r2SCAN meta-GGA gives the (11-20) surface of Y2C (P-3m1) (8.9 Å film) a density of states within about 0.2 eV of the Fermi level of 0.727 states/eV per atom.
DFT (PBEsol) gives a (0001)-oriented hexagonal NiPd3 surface (P63/mmc, No. 194) (d_slab = 4.4 Å) a density of states within about 0.2 eV of the Fermi level of 1.689 states/eV per atom, a spin polarisation near the Fermi level of -68.35 % and a largest spin moment on one atom of 1.046 μB.
DFT (PBEsol) gives a (101) thin film of GaPtSi (thickness: approx. 10 Å, indexing: ordered cell, substitution: In for outermost Ga) (remark: doubtful) a density of states within about 0.2 eV of the Fermi level of 0.458 states/eV per atom.
HSE06 hybrid DFT predicts that the (11-20) surface of Sc4Pt2AuAg (R-3m) (4.7 Å film) has a density of states within about 0.2 eV of the Fermi level of 0.684 states/eV per atom.
HSE06 hybrid DFT predicts that a (110)-oriented monoclinic Au5Ta surface (C2/m, No. 12) (d_slab = 5.6 Å) has a density of states within about 0.2 eV of the Fermi level of 0.312 states/eV per atom.
HSE06 hybrid DFT predicts that a (110)-oriented cubic RuV3 surface (Fm-3m, No. 225) (d_slab = 6.3 Å) has a density of states within about 0.2 eV of the Fermi level of 0.729 states/eV per atom.
HISS predicts that tetragonal Al2Au2Zr (P4/nmm, No. 129) has a density of states within about 0.2 eV of the Fermi level of 0.303 states/eV per atom.
r2SCAN meta-GGA gives a (11-20)-oriented trigonal La3GeS2 surface (P-3m1, No. 164) (d_slab = 6.4 Å) a density of states within about 0.2 eV of the Fermi level of 0.702 states/eV per atom.